With DFT-r2SCAN, we obtain for CrPt2Si3 (space group Pmc2_1) a resistivity times mean free path along worst axis of 74.4 ×10⁻¹⁶ Ω m².
Calculations on CuNi4Se8 (space group F-43m) with DFT-r2SCAN (remark: metallic, and in good metals electrons carry most of the heat) yield a bulk over shear modulus of 2.57, a longitudinal sound speed of 3.96 km/s, a transverse sound speed of 2.00 km/s, a mean sound speed of 2.24 km/s, a Debye temperature of 250 K and a minimum lattice thermal conductivity of 0.62 W/(m K).
With r²SCAN with spin–orbit coupling, we obtain for Zn(OH)F (space group Pnma) a valence spin splitting of 0.00 meV, a valence spin splitting coefficient α of 0.00 eV Å, a conduction spin splitting of 0.00 meV and a conduction spin splitting coefficient α of 0.00 eV Å.
With DFT-r2SCAN, we obtain for Ca2H3I (space group P-3m1) a nearest neighbours (Ca–H) of 2.27 Å, a nearest neighbours (H–H) of 2.52 Å and a nearest neighbours (Ca–I) of 3.31 Å.
With DFT-r2SCAN, we obtain for Ti4NiRu3 (space group Pmmm) a calculated band gap of 0.00 eV.
With DFT-HSE06, we obtain for LiPb2InO6 (space group R3) a calculated band gap of 1.63 eV.
With r²SCAN+rVV10, we obtain for C14H8N2S2 (space group P2_1/c) a nearest neighbours (C–H) of 1.08 Å, a nearest neighbours (C–N) of 1.30 Å, a nearest neighbours (C–C) of 1.38 Å and a nearest neighbours (C–S) of 1.73 Å.
With r²SCAN+rVV10, we obtain for Tl3Y2PuSe6 (space group C2/m) an effective density of valence states at 300 K of 4.2e+20 per cm³, a distance to the next valence band of its spin of 0.05 eV and a distance to the valence top of the other spin of 0.02 eV.